First-principles data

Al4As3GaP2 in I-4m2 by PBEsol => static dielectric constant ε_0 12
Zr2TiS3H3Cl3 in Cm by r²SCAN+D3(BJ)-ATM => static dielectric constant ε_0 11
CGa3GeN3 in Pm, at p = 1.5 GPa by r²SCAN+D3(BJ)-ATM => static dielectric constant ε_0 10
HfO2 in C2/m by PBEsol => static dielectric constant ε_0 14; vs experimental value: HfO2 (phase not stated): static permittivity = 24
BaCaGa4O8 in Imm2, at p = 10 GPa by r²SCAN => static dielectric constant ε_0 9
F6SrZn2 in C2/m by PBEsol => static dielectric constant ε_0 8
Ba3Ca3S5Se in Cm by PBEsol => static dielectric constant ε_0 14
BaSr2Mg6N6 in P-31m by PBEsol => static dielectric constant ε_0 21